r2SCAN+rVV10 predicts that Ti₃Co₂Ru₂Al (space group C2/m) has a DOS near EF (about ±0.4 eV) of 0.361 states/eV per atom, a spin polarization near the Fermi level of 64.97 % and a maximum atom-resolved spin moment of 1.084 μ_B.
HSE06 gives Bi on the Te site (BiTe) (site 1 of 2) in InSbTe₂ (space group R3m) (substituted fraction x = 1/14) (remark: doubtful: it includes the strain energy of another functional's geometry) a substitution energy E_sub of 0.83 eV.
r2SCAN predicts that Na₂LiLu₃Rh₃Sb₃ (space group Imm2) has a me* of 0.24 m_e.
HSE06 gives Sc₄Rh₂AuCu (space group R3̄m) a calculated band-gap energy of 0.00 eV.
evGW0@PBEsol gives Te on the Se site (TeSe) in W₃MoS₆Se₂ (space group Imm2) (substituted fraction x = 1/4) a calculated maximum gap around the Fermi energy of 1.151 eV and a calculated gap between the highest occupied and lowest unoccupied levels of 1.151 eV.
LDA gives Ir₂Co₂PtAl₅ (space group P1̄) a DOS near EF (about ±0.4 eV) of 0.395 states/eV per atom.
r2SCAN gives the (101̄0) facet of CaSb (space group P6₃/mmc) (film 8.2 angstroms in thickness) an electron work function of 2.98 eV.
r2SCAN gives Ag on the Pd site (AgPd) in NbPdSi (space group Pnma) (substituted fraction x = 1/8) a length of lattice vector a of 6.479 Å, a unit-cell parameter b of 3.742 Å, a cell parameter along the c axis of 7.511 Å, an average nearest-neighbor distance at the 4-coordinate dopant site of 2.499 Å and a volume change per atom of 0.768 %.
vdW-DF2 gives La2SeF2Cl2 (space group R-3m) a formation energy of -3.35 eV atom⁻¹.
rVV10 gives In₂Te₅ (space group C2/m) a bulk modulus B of 22 GPa.
r2SCAN+rVV10 gives a free-standing 2D crystal of RhTeCl (space group C2/m) (layer count 3) a me* of 0.62 m_e.
PBEsol gives the (110) facet of CoNiZn₂ (space group Fm3̄m) (film 8.0 angstroms in thickness) a magnetic moment per atom of 0.11 μB per atom.
vdW-DF2 predicts that neutral interstitial Ag (Agᵢ) in Ag₆Sn₅ (space group C2/c) (44-atom supercell, Sn-rich conditions) (remark: doubtful: it includes the strain energy of another functional's geometry) has a defect formation enthalpy ΔHf of 0.73 eV.
HSE06 predicts that Li on the Mg site (LiMg) in Sr₂MgZn (space group Fm3̄m) (substituted fraction x = 1/8) has a DOS near EF (about ±0.4 eV) of 0.704 states/eV per atom.
mBEEF gives K₃RbAl₄As₄O₂ (space group P1) (remark: doubtful: it includes the strain energy of another functional's geometry) an E_mix (ref. Rb₂Al₂As₂O and K₂Al₂As₂O, both C2/m) of 2.358 meV/atom.
PET-MAD-S 1.6 (machine-learned potential) predicts that Hf on the W site (HfW) in WRh₃ (space group P6₃/mmc) (substituted fraction x = 1/6) has a substitution energy E_sub of -2.24 eV.
r2SCAN predicts that the (010) facet of Mg₃Au₂Zn₄ (space group C2/m) (film 4.3 angstroms in thickness) has a mean nearest-neighbour (NN) spacing of 2.634 Å, a geometric slab thickness excluding atomic radii of 2.563 Å and a shortest interatomic distance of 2.489 Å.
r2SCAN+D3(BJ) predicts that a free-standing 2D crystal of In₂Ga₄Te₃S₃ (space group Cm) (layer count 2) has a me* of 0.29 m_e.
r2SCAN predicts that Ru (space group R3̄m) has a length of lattice vector a of 2.699 Å and a cell parameter along the c axis of 19.30 Å.
PBEsol gives Ga3AlB3N7 (space group R3m) a formation energy of -0.66 eV atom⁻¹.
HSE06 gives the (100) facet of NiSbAs (space group Pmn2₁) (film 9.3 angstroms in thickness) an electron work function of 4.81 eV.
HSE06 predicts that Ir substituting for Co (site 3 of 3) in Mn3Co5Ni2 (space group P4/mmm) (20% Ir) (remark: not the ground state; doubtful) has a total spin magnetic moment of the cell of 19.91 μ_B and a maximum atom-resolved spin moment of 3.854 μ_B.
HSE06 predicts that AgNi₂GaF₈ (space group Cmmm) has a length of lattice vector a of 6.686 Å, a unit-cell parameter b of 6.863 Å, a cell parameter along the c axis of 6.515 Å, a calculated density of 4.965 g/cm3, a mean nearest-neighbour (NN) spacing of 1.975 Å and a shortest interatomic distance of 1.878 Å.
optB86b-vdW gives the (101) facet of CuSn₄ (space group P4/nbm) (film 8.6 angstroms in thickness) (remark: doubtful: it includes the strain energy of another functional's geometry) a surface energy of 0.61 J/m².
r2SCAN+D4 gives the (101) facet of NaBeP (space group P4/nmm) (film 13.0 angstroms in thickness) a VBM depth below vacuum of 4.53 eV.
HSE06 gives the (100) surface of Cd3Zn2S3Te2 (space group I-4m2) (6.3 Å film) a calculated direct band gap of 1.872 eV.
HSE12s predicts that the (100) facet of SrFe₂NAs (space group Cmcm) (film 5.8 angstroms in thickness) has a magnetic moment per atom of 1.33 μB per atom.
HISS gives the (010) surface of ScPdP (space group Pnma) (7.6 Å film) (remark: doubtful: it includes the strain energy of another functional's geometry) a surface energy of 1.80 J/m².
PBEsol gives the (101̄1) facet of Mg₈Ag₆Sn (space group R3̄) (film 12.8 angstroms in thickness) a surface energy of 0.99 J/m².
HSEsol gives the (010) facet of CdSnAsSb (space group Cc) (film 13.4 angstroms in thickness) a calculated direct band gap of 0.951 eV.
r2SCAN+SOC predicts that a neutral Nb antisite on the W site (NbW) (next to 1 Mo, 4 Nb, 3 Ta and 6 W) in TaNb₃W₃Mo (space group R3m) (32-atom host supercell) has a DOS near EF (about ±0.4 eV) of 0.767 states/eV per atom.
r2SCAN predicts that the (110) facet of BiTeS (space group C2/m) (film 8.2 angstroms in thickness) (remark: doubtful: it includes the strain energy of another functional's geometry) has a surface energy of 0.24 J/m².